Calculations on orthorhombic Zr4CuO2 (Cmcm) with isotropic Eliashberg theory in r2SCAN yield a superconducting transition temperature from isotropic Eliashberg theory of 1.6 K.
With isotropic Eliashberg theory in r2SCAN, we obtain for tetragonal Ti3Cu2 (I4/mmm) a superconducting transition temperature from isotropic Eliashberg theory of 20.8 K.
With Eliashberg theory (on r2SCAN's linear response, with PBEsol's spin-orbit correction), we obtain for monoclinic Hf2Zr3N4 (C2/m) (spin-orbit: if heavy) a superconducting transition temperature from isotropic Eliashberg theory of 7.6 K, a superconducting transition temperature from anisotropic Eliashberg theory in r2SCAN, including any correction for spin-orbit coupling of 9.0 K, an electron-phonon coupling strength of 0.74, an ω_log (r2SCAN, with any SOC correction) of 24.5 meV, a Sommerfeld coefficient γ (r2SCAN, SOC-corrected where applicable) of 15.94 mJ/(mol K²) and a clean-limit London penetration depth (r2SCAN, with any spin-orbit correction) of 62 nm.
With isotropic Eliashberg theory in PBEsol, we obtain for orthorhombic Sc2SbO (Pmmn) (remark: relaxed again into space group P4/nmm) a superconducting transition temperature from isotropic Eliashberg theory of 0.1 K.
Calculations on La3PtSi2 (Pnma) with isotropic Eliashberg theory in PBEsol yield a superconducting transition temperature from isotropic Eliashberg theory of 0.4 K.
With isotropic Eliashberg theory in r2SCAN, we obtain for cubic ZrCu4Ag (F-43m) a superconducting transition temperature from isotropic Eliashberg theory of 1.2 K.
With isotropic Eliashberg theory in r2SCAN, we obtain for orthorhombic Nb4AlC2 (Cmcm) a superconducting transition temperature from isotropic Eliashberg theory of 1.0 K.
Calculations on tetragonal Sc8InS4 (I4/m) with isotropic Eliashberg theory in r2SCAN yield a superconducting transition temperature from isotropic Eliashberg theory of 0.0 K.
Calculations on hexagonal Ti2GeN (P6_3/mmc) with isotropic Eliashberg theory in r2SCAN yield a superconducting transition temperature from isotropic Eliashberg theory of 1.3 K.
Calculations on monoclinic Sc5O7 (C2/m) with isotropic Eliashberg theory in r2SCAN yield a superconducting transition temperature from isotropic Eliashberg theory of 0.0 K.
Calculations on SrMg3Ga (P21/m) with isotropic Eliashberg theory in r2SCAN yield a superconducting transition temperature from isotropic Eliashberg theory of 0.0 K.
With isotropic Eliashberg theory in r2SCAN, we obtain for rhombohedral Sc4GeS3 (R-3m) (spin-orbit: if heavy) a superconducting transition temperature from isotropic Eliashberg theory of 1.5 K.
With isotropic Eliashberg theory in r2SCAN, we obtain for rock-salt TaC (Fm-3m) a superconducting transition temperature from isotropic Eliashberg theory of 11.4 K. Experimentally, it has a superconducting temperature of 10.35 K (B1 (NaCl type), about 0% nonmetal vacancies).
With isotropic Eliashberg theory in r2SCAN, we obtain for tetragonal Sc4ZrN4 (I4/m) a superconducting transition temperature from isotropic Eliashberg theory of 0.0 K.
With isotropic Eliashberg theory in r2SCAN, we obtain for rhombohedral Sc2Cu2Zn15 (R-3m) a superconducting transition temperature from isotropic Eliashberg theory of 0.5 K.
Calculations on hexagonal close-packed Mg (spin-orbit: if heavy) with isotropic Eliashberg theory in r2SCAN yield a superconducting transition temperature from isotropic Eliashberg theory of 0.0 K.